First-principles data

Within transition-state theory on HSE06-D3(BJ)//r2SCAN+rVV10 with a ωB97M-V cluster correction, the reaction H* + H* → H2(g) (recombinative desorption) at the two atoms of the upper terrace's last dimer (Ge-H and Ge-H) on stepped H-covered Si(001)-(2×1) with SB steps of the rebonded type (4.73 nm² cell) (remark: r2SCAN+rVV10 missed its lab check on barriers) is found to have a common logarithm of the reaction rate constant over the barrier (s⁻¹) at T = 400 °C of -3.9, a common logarithm of the reaction rate constant over the barrier (s⁻¹) at T = 600 °C of 0.2, a common logarithm of the reaction rate constant over the barrier (s⁻¹) at T = 800 °C of 2.7 and a common logarithm of the reaction rate constant over the barrier (s⁻¹) at T = 1000 °C of 4.5. Sb_3 cluster on monolayer WS$_2$ (lowest flat-lying form) was studied in r2SCAN+rVV10, where its shortest Sb-Sb internuclear distance in the cluster equals 2.71 angstrom, its distance to the nearest surface S atom equals 3.57 angstrom, its q$_B$(cluster) equals 0.14 e, its total Hirshfeld spin moment of the cluster equals 0.8 μB and its cluster–support adhesion energy, E$_{adh}$ (gas-phase cluster fixed in the adsorbed geometry as reference, positive for binding) equals 0.59 eV.